DFT results

## CoNdSb₂ (space group P4/nmm)
r²SCAN results
E_form: -0.68 eV per atom

## As₂Sn₃ (space group R3̄m)
optB86b-vdW results
E_form: -0.08 eV per atom